DFT results

Compound; System; Theory; Remark; +3/+2 CTL referenced to the VBM of amorphous In3GaZn2O8 [eV]; +2/+1 CTL referenced to the VBM of amorphous In3GaZn2O8 [eV]
interstitial Ag atom in the vicinity of the a-HfO2/a-In3GaZn2O8 interface; 0.5 Å into the amorphous In3GaZn2O8 from interface 2, bonded to 4 O at charge +3, bonded to 3 O + 1 Zn at charge +1; HISS; "one site in one model; includes a wider rearrangement of the stack; the same calculation in HSE06 missed its lab check"; 1.00; 1.25